Simulation summary

DFT-HSE06 predicts that LiLu<sub>2</sub>NbO<sub>6</sub> in P2<sub>1</sub>/c, no. 14 has a shortest distance from Lu to its first shell of neighbours of 2.173 Å and a longest distance from Lu to its first shell of neighbours of 2.765 Å.

PET-OMat-S (machine-learned potential) predicts that Ta<sub>2</sub>IrNi<sub>8</sub> in C2/m, no. 12 ((001) biaxial strain, ε = +1.5%) has an energy relative to the unstrained cell of 5.925 meV/atom and a mean in-plane stress, positive in tension of 5.032 GPa.

DFT-r2SCAN predicts that Hf<sub>2</sub>CrMn in Fm-3m, no. 225 has a density of 11.54 g/cm³, a mean distance to the nearest neighbour of 2.789 Å, a lattice constant a of 6.440 Å and a mean distance from the Hf site to its 8 nearest neighbours of 2.789 Å.

HSE12s gives MgIr<sub>2</sub>Sn<sub>2</sub> in P-3m1, no. 164 a volume of 18.5 Å³/atom.

DFT-PBEsol gives Co<sub>3</sub>P<sub>4</sub> in Immm, no. 71 (remark: doubtful: the cells may differ in a second way, such as a distortion that only some of them made, so their differences needn't come from the stated change) a volume of 12.5 Å³/atom.

MACE-MPA-0 (machine-learned potential) predicts that Ag<sub>2</sub>HfSe<sub>3</sub> in Cmc2<sub>1</sub>, no. 36 (remark: without LO-TO splitting) has a highest zone-center phonon frequency of 234 cm-1.

DFT-r2SCAN predicts that Cs<sub>2</sub>InSb in P2<sub>1</sub>/m, no. 11 (+1% strain applied along the [010] axis) has a computed smallest direct gap of 0.551 eV.

HSE12 predicts that Pd3Cu2 in R-3m has a computed band gap of 0.00 eV.

DFT-HSE06 predicts that Pd<sub>2</sub>AuAgSn<sub>4</sub> in P-3m1, no. 164 (+1.5% strain applied along the [0001] axis) has a computed band gap of 0.00 eV.

DFT-r2SCAN gives BeZn<sub>3</sub>Se<sub>4</sub> in P-43m, no. 215 a computed smallest direct gap of 2.478 eV.

PET-OMat-S (machine-learned potential) predicts that MnSn<sub>2</sub> (manganese distannide) in I4/mcm, no. 140 (+2.4% equibiaxial strain in (110), other strain components zero) has an energy relative to the unstrained cell of 12.04 meV/atom and a mean in-plane stress, positive in tension of 3.697 GPa.

TPSSh predicts that PbHgSeTe in P3m1, no. 156 has a computed band gap of 0.28 eV.

PET-OMAD-S (machine-learned potential) predicts that Sc6PtSe2 in P-62m has a formation energy of -1.02 eV/atom.

DFT-r2SCAN gives NaScAg<sub>2</sub>Cl<sub>6</sub> in R3, no. 146 (external pressure of 1.5 GPa) a volume of 22.9 Å³/atom.

PBEsol+D3(BJ) gives K3Rb3H4Cl2 in C2 a computed smallest direct gap of 3.571 eV.

DFT-PBEsol predicts that WTiSi<sub>2</sub> in Pmn2<sub>1</sub>, no. 31 ((010) biaxial strain, ε = -1.2%) has a volume of 14.1 Å³/atom.

DFT-PBEsol gives Cu<sub>2</sub>GeSTe<sub>2</sub> in Imm2, no. 44 (+2.25% shear deformation between [100] and [010]) a computed band gap of 0.00 eV.

DFT-PBEsol gives Nb<sub>3</sub>CN<sub>2</sub> in Immm, no. 71 (+4.5% shear deformation between [010] and [001]) a density of states within about 0.2 eV of the Fermi level of 0.423 states/eV per atom, an energy relative to the unstrained cell of 8.242 meV/atom and a shear stress of 5.319 GPa.

DFT-PBEsol gives Ag<sub>3</sub>In<sub>2</sub>Sn<sub>2</sub> in I4mm, no. 107 ((001) biaxial strain, ε = -1%) a lattice constant a of 3.328 Å, a lattice constant c of 27.08 Å, a density of 8.754 g/cm³, a mean distance to the nearest neighbour of 2.971 Å, a shortest distance from Ag to its first shell of neighbours of 2.820 Å and a longest distance from Ag to its first shell of neighbours of 3.723 Å.

DFT-HSE06 gives Sr<sub>2</sub>SnH<sub>8</sub> in C2/m, no. 12 ((001) biaxial strain, ε = +2%) a computed band gap of 3.05 eV.

DFT-PBEsol gives CrAg<sub>5</sub> in Cmmm, no. 65 a density of 9.924 g/cm³, a mean distance to the nearest neighbour of 2.841 Å, a lattice constant a of 4.056 Å, a lattice constant b of 12.10 Å, a lattice constant c of 4.031 Å and a mean distance from the Ag site to its 12 nearest neighbours of 2.859 Å.

PET-OMat-S (machine-learned potential) gives Re2MoSe4Te2 in P3m1 (remark: doubtful: it includes the strain energy of another functional's geometry) a formation energy of -0.16 eV/atom.

DFT-r2SCAN gives Cr<sub>3</sub>Ge in Pm-3n, no. 223 a formation energy of 0.08 eV/atom.

PBEsol+SOC gives Ta<sub>2</sub>Cr<sub>2</sub>AlC<sub>3</sub> in P6<sub>3</sub>/mmc, no. 194 a net magnetic moment of 0.16 μB/atom.

DFT (LDA) predicts that Ru<sub>2</sub>IrCo<sub>3</sub>Ni<sub>2</sub> in Pmmm, no. 47 ((001) biaxial strain, ε = -0.75%) has a density of states within about 0.2 eV of the Fermi level of 1.393 states/eV per atom, a spin polarisation near the Fermi level of -12.99 % and a largest spin moment on one atom of 1.271 μB.

DFT-r2SCAN predicts that V<sub>2</sub>Ti<sub>2</sub>O<sub>7</sub> in C2/m, no. 12 has a lattice constant a of 6.222 Å, a lattice constant b of 8.470 Å, a lattice constant c of 5.099 Å, a density of 3.871 g/cm³, a mean distance to the nearest neighbour of 1.861 Å and a β of the conventional cell of 98.78 °.

LDA+U predicts that MnRe<sub>2</sub>O<sub>8</sub> (manganese(II) perrhenate) in P-3m1, no. 164 ((0001) biaxial strain, ε = +1.5%) (remark: not the ground state) has a largest spin moment on one atom of 4.560 μB.

LAK gives La<sub>2</sub>GaAl<sub>2</sub>Pb in P-6m2, no. 187 (in the La<sub>2</sub>GaAl<sub>2</sub>Ge lattice) a density of states within about 0.2 eV of the Fermi level of 0.353 states/eV per atom.

SevenNet-0 (machine-learned potential) gives Cu<sub>2</sub>Ge in Fm-3m, no. 225 a bulk modulus of 103 GPa.

SevenNet-0 (machine-learned potential) gives RhAlCu2 in Pmm2 (-3% biaxial strain in the (001) plane) a volume of 13.1 Å³/atom.

DFT-HSE06 gives GeIn<sub>2</sub>S<sub>2</sub>Te<sub>2</sub> in Pmm2, no. 25 (external pressure of 0.5 GPa) a volume of 25.9 Å³/atom.

DFT-PBEsol predicts that Pd<sub>2</sub>Al in P6<sub>3</sub>/mmc, no. 194 has a bulk modulus of 181 GPa.